[GGA-PBEsol] monoclinic Na2LiAgAu2C6 (C2) (remark: doubtful): conduction-band effective mass = 0.33 mₑ
[TASK] rhombohedral ordered In0.6Al0.4As0.6P0.4 (R3m): conduction-band effective mass = 0.13 mₑ